| compound | space group | case | method | remark | result |
|---|---|---|---|---|---|
| adsorbed SiH3SiH2SiH2 on Sc–Si-terminated ScSi(010) (lattice constants ordered c < a < b) | - | - | rev-vdW-DF2 | this method missed its lab check; the program warned about an electronic state | formation energy (against SiH4(g) and H2(g)) -1.96 eV |
| aqueous cleavage of the Si-O bond of Si(CH3)2-O in the ring Si(CH3)2O(SiH2O)2 (a cluster model of a low-k organosilicate) by OH⁻ | - | associative attack at 1 molar etchant, with 3 more water molecules included explicitly | ωB97M-V/SMD//B3LYP-D4 | this method missed its lab check | gas-phase electronic part of the Gibbs energy barrier at 25 °C -57.1 kJ/mol; continuum solvation part of the Gibbs energy barrier at 25 °C 53.3 kJ/mol; zero-point part of the Gibbs energy barrier at 25 °C 7.6 kJ/mol; thermal enthalpy part of the Gibbs energy barrier at 25 °C -1.1 kJ/mol; entropic (-TΔS) part of the Gibbs energy barrier at 25 °C 55.8 kJ/mol |
| HBr* on Al/Sc-terminated Al3Sc(111) | - | - | r²SCAN+rVV10//rev-vdW-DF2 | the same calculation in rev-vdW-DF2 missed its lab check; some starts fell apart, so it may be short-lived | adsorption energy (negative if bound) -0.42 eV |
| slab model of the orthorhombic Pca21 HfO2 (111) surface (free-standing, 5 cation layers) | - | [001] polar axis, 1×2 in-plane supercell, 1 extra O²⁻ on the positive surface and 1 missing from the negative surface per 90 Å² | LDA on r²SCAN+rVV10 geometries | not checked against measurements | surface energy (mean of both faces) 1.6 J/m²; energy relative to the bulk monoclinic (P21/c) phase 497.8 meV per cation; energy of the crystal that it was cut from relative to the bulk monoclinic (P21/c) phase 48.6 meV per cation; energy change from the bare film (per pair of charges put on the faces, negative if favorable) -0.743 eV; vacuum level at the polarization's positive face minus that at its negative face 0.21 eV |
| 4H-SiC | #186 | Y-on-C substitution, 4H polytype, Y displaced from the quasi-cubic C site into a vacancy-interstitial-like configuration, q = +3, defect density 1e20 cm^-3, without phonon-carrier scattering | PBEsol (partly with r²SCAN force constants) + T-matrix and Boltzmann transport | the same calculation in r2SCAN missed its lab check on dopants that give free carriers; the defect's scattering is probably a little low; from a small supercell, whose images affect the defect strongly; sensitive to a small gap between the defect's levels | mean phonon-defect scattering rate from the force-constant change alone (2 THz) 0.70 ns⁻¹; mean phonon-defect scattering rate from the force-constant change alone (3 THz) 4.9 ns⁻¹; mean phonon-defect scattering rate from the force-constant change alone (4 THz) 71 ns⁻¹; mean phonon-defect scattering rate from the force-constant change alone (6 THz) 160 ns⁻¹; mean phonon-defect scattering rate from the force-constant change alone (8 THz) 230 ns⁻¹; mean phonon-defect scattering rate from the force-constant change alone (12 THz) 240 ns⁻¹ |
| bare (001) surface of the monoclinic polymorph of WO3 | - | ordered monolayer of the amine C4H11N (R-NH2 → RNH2*, R = butyl), areal density 1.84 nm⁻², 1-molecule supercell | optB88-vdW on rev-vdW-DF2 geometries | this kind of calculation missed its lab check; such changes were mostly too negative | change in work function on coating (the step in the vacuum level, with no band bending) -1.33 eV |
| first transition state in the aqueous cleavage of the Si-Si bond of Si(SiH3)(OH)2-SiH3 (a cluster model of silicon) by HO2⁻ (keeping its O-O bond) | - | 3 further explicit waters, etchant at 1 mol/L, associative path; at this point: Si-O forms | B3LYP-D4/C-PCM | - | Si-Si distance (bond to the leaving group) 2.348 Å; magnitude of the imaginary frequency 80 cm-1; Si-O distance (forming bond) 2.361 Å; angle between the forming bond and the bond to the leaving group 78 degrees |
| gas-phase ligand-exchange reaction SiHCl3 + SiH3N(CH3)2 → SiCl3N(CH3)2 + SiH4 | - | - | ωB97M-V//ωB97X-D3(BJ) | not checked against measurements; part of the path wasn't followed, so the barrier may be higher | activation enthalpy at 298 K (from separated reactants, singlet path) 77.8 kJ/mol |
| O solute atom at a CSL interface of Ir(111) and Ti(0001) | - | one solute per 1.02 nm² of interface, lattice-matched at 16:13 surface cells with a 13.9° twist, mismatch strain of 2.7% and 2.7% taken up by Ti | RPBE | the same calculation in r2SCAN missed its lab check; an idealized interface, with no sites tried inside the Ti; the interface's composition is only metastable; a lower structure may exist; a lower, rearranged form isn't counted; the conductor would break within itself first | Rice-Wang change in the work of separation per solute atom (negative if embrittling) (solute on the Ti fracture surface) -1.46 eV |
| 3-atom tantalum cluster supported on monolayer PtSe2 in the 1T phase | - | lowest-energy structure found, surface reactions included | r²SCAN+rVV10 | this method missed its lab check; an atom lies within the surface; it reacts with the surface, and a lower structure may well be missing | binding energy per atom against isolated adatoms (positive if bound) 1.10 eV; energy per atom relative to the bulk metal -0.23 eV; binding energy per atom against free atoms (positive if bound) 8.54 eV |
| am-InGaZnO4 | - | O atom (bonded to 1 In, 1 Ga and 2 Zn; to 1 In, 1 Ga and 1 Zn without the defect; 2.76 Å from the defect) at an O vacancy (charge 0; the missing O was bonded to 1 In and 3 Zn; nearest metals In at 1.6 Å, Zn at 1.8 Å, Zn at 2.2 Å, Zn at 2.6 Å and In at 3.2 Å) | DFT (r2SCAN) | not checked against measurements; a learned potential made the glass; with the core hole its sign may differ | initial-state O 1s binding-energy shift (relative to its element's mean in the defect-free film) 0.08 eV; initial-state O 1s binding-energy shift (relative to the same atom without the defect) 0.15 eV |
| dried non-crystalline SiO2 featuring exposed, strained Si sites and free OH groups at an areal density of 1.4 nm⁻² | - | reaction [C4H9S]* + MoO2Cl2 → Cl* + [C4H9S]MoO2Cl at a full inhibitor layer of butanethiol (bound by BuSH → C4H9S* + H*; 0.7 per nm²), lateral cell area 1.45 nm², under 10 Pa of gas | transition-state theory on HSE06-D3(BJ)//r²SCAN+rVV10 | not checked against measurements; one patch of a glass that a learned potential made; the slab has a lower form; with estimated vibrations | log10 of the net rate per site in s⁻¹, ignoring competing reactions (250 °C) -3.6; log10 of the net rate per site in s⁻¹, ignoring competing reactions (400 °C) -3.0; log10 of the net rate per site in s⁻¹, ignoring competing reactions (550 °C) -2.6 |
| reactant complex for gas-phase abstraction from TaI5 by SiCl3 to give TaI4 and SiCl3I | - | S = 1/2 | r²SCAN-D4//ωB97X-D3(BJ) | not checked against measurements; strong spin-orbit coupling is left out | enthalpy at 298 K relative to the separated reactants -7.3 kJ/mol |
| reaction Ni(EtCp)* → Ni* + (EtCp)* on Ni(111) | - | - | RPBE//rev-vdW-DF2 | the saddle has no imaginary mode on a rigid slab; DFT didn't follow the whole path | activation barrier from the adsorbed reactant 1.39 eV |
| gaseous SnMe(NMe2)2 | - | name: bis(dimethylamido)(methyl)tin | ωB97X-D3(BJ) | - | Hirshfeld charge on the Sn atom 0.41 e; Hirshfeld charge on the methyl ligand -0.10 e; least positive Hirshfeld charge on one dimethylamido ligand -0.16 e; most positive Hirshfeld charge on one dimethylamido ligand -0.14 e; Hirshfeld spin population on the Sn atom 0.52; Hirshfeld spin population on the methyl ligand 0.12 |
| CH3C(CH2)N adsorbed on the Mo (111) facet | - | - | RPBE//rev-vdW-DF2 | the same calculation in rev-vdW-DF2 missed its lab check | formation energy (against CH4(g), NH3(g) and H2(g)) 2.83 eV |
| HfO2 (polar orthorhombic Pca2₁) doped with Mg on 6.25% of the cation sublattice and charge-balanced by vacancies on 3.12% of O sites | - | (111) film, equibiaxial strain 0%, one SQS realization, cell contents Hf30Mg2O62 | r²SCAN+rVV10 | not checked against measurements | lattice constant a 5.214 Å; lattice constant b 5.028 Å; lattice constant c 5.047 Å |
| gaseous WOCl4(SMe2)⁺ | - | doublet, in loosely held pieces, cation of: tetrachloro(dimethyl sulfide)oxotungsten | ωB97X-D3(BJ) | DFT may falsely share the charge between the ion's pieces | lowest Hirshfeld spin population on one Cl atom 0.00; highest Hirshfeld spin population on one Cl atom 0.16 |
| the reaction IrCl(CO)3* + Al* → Ir(CO)3* + AlCl* on Ir(111) | - | - | r²SCAN+rVV10//rev-vdW-DF2 | this method puts whole depositions too far uphill | reaction energy (each species adsorbed separately) -1.14 eV |
| reaction Nb(NH2)4(g) + e⁻ → Nb(NH2)3(g) + NH2⁺(g) + 2e⁻ | - | - | B2GP-PLYP-D3(BJ)//ωB97X-D3(BJ) | not checked against measurements | thermochemical threshold energy at 0 K 15.08 eV |
| polycrystalline CsCl-type NiAl interconnect line with no liner | - | aspect ratio 2, 295 K, diffuse walls, grain length = line width | r²SCAN + a Boltzmann-Landauer line model | not checked against measurements; some of the line model's inputs missed their lab checks | resistivity from phonon scattering 5.29 μΩ cm; resistivity added by wall scattering (10 nm wide trench) 6.16 μΩ cm; resistivity added by wall scattering (20 nm wide trench) 3.16 μΩ cm |
| gas-phase reaction [LiI]2 → 2 LiI | - | - | CCSD(T)//PBE0-D3(BJ) | - | dissociation enthalpy at 298 K 187.9 kJ/mol |
| amorphous indium gallium oxide with an atomic In:Ga ratio of 1:1 | - | O atom (of a hydroxyl; neighbours Ga at 1.86 Å (which has 4 O), In at 2.14 Å (5 O); H at 1.038 Å; 1.04 Å from the defect) at interstitial H (charge +1; as a hydroxyl; nearest metals Ga at 2.4 Å, In at 2.7 Å, Ga at 2.8 Å, In at 2.9 Å and In at 3.1 Å) | LAK ΔSCF on r²SCAN geometries | a learned potential made the glass; includes a lasting rearrangement of the glass; without the cell's charged background, about 0.2 eV higher per unit of positive charge | core-level O 1s binding-energy shift (relative to its element's mean in the defect-free film) 1.17 eV |
| W(110) whose terrace holds 3.5 Cl atoms per nm² | - | etch step *WCl4 + *Cl → WCl5(g) (the W is an adatom, and takes Cl from the terrace), cell area 1.13 nm² | RPBE//r²SCAN+rVV10 | not checked against measurements | activation barrier (from the start of the path) 0.86 eV; reverse barrier (from an intermediate) 0.33 eV |